Compound  Space group  Case  Method  Remark  Surface energy [J/m²]
orthorhombic WTiO4  Cmmm  (010)-oriented surface, 10.3 Å film  PBEsol  -  0.9
orthorhombic YAlGe  Cmcm  (100)-oriented surface, 4.1 Å film  LDA  doubtful: it includes the strain energy of another functional's geometry  1.4
trigonal PdInSn2  P-3m1  (11-20)-oriented surface, 4.5 Å film  PBEsol  -  0.7
orthorhombic Ag2CuSn  Pmn2_1  (100)-oriented surface, 4.6 Å film  optB88-vdW  doubtful: it includes the strain energy of another functional's geometry  0.9